{"formula": "gas-phase reaction B(NEtMe)3 + H2S → B(NEtMe)2(SH) + HNEtMe", "xc": "transition-state theory on PBE0-D3(BJ)", "remark": "not checked against measurements; the barrier from the reactants' complex may be much higher", "log10 of the pseudo-first-order rate constant in s⁻¹ at 100 Pa of co-reactant and 200 °C": -5.7, "log10 of the pseudo-first-order rate constant in s⁻¹ at 100 Pa of co-reactant and 300 °C": -4.4, "log10 of the pseudo-first-order rate constant in s⁻¹ at 100 Pa of co-reactant and 400 °C": -3.4}
{"formula": "Ta at the Σ5 (001) twist grain boundary in bcc Mo", "case": "one solute atom per 0.99 nm²", "xc": "RPBE", "remark": "the same calculation in r2SCAN missed its lab check", "min E_seg vs. substitutional solute in bulk Mo (E_seg < 0: segregation favored) [eV]": -0.05}